DFT results

compound, system, theory, remark, Bader charge on the reacting O atom in the transition state [e], Bader charge on the reacting H atom in the transition state [e]
"SiOCH model surface of methylated a-SiO2 (2.8 Si-CH3/nm², 1.4 OH/nm²)", "reaction O-H* + BuCCH → O-(BuCCH·H)* (BuCCH = 1-hexyne), in-plane cell area 1.45 nm²", r2SCAN+rVV10, one patch of a glass that a learned potential made; the slab may have a lower form, -1.49, 0.40